Calculated properties

Compound & Symmetry & Method & Cell volume per atom [Å^3/atom] \\
\hline
Mg$_4$GeSe$_3$S$_2$ & Cm & r2SCAN meta-GGA & 19.9 \\
HfY$_2$P$_3$ & P$\bar{3}$m1 & rev-vdW-DF2 & 20.6 \\
Sr6GeO8 & Fm-3m & rigid-ion Morse (force field) & 17.0 \\
Zn$_2$Ti$_6$C & P4/mmm & PET-MAD-S 1.6 (machine-learned potential) & 15.0 \\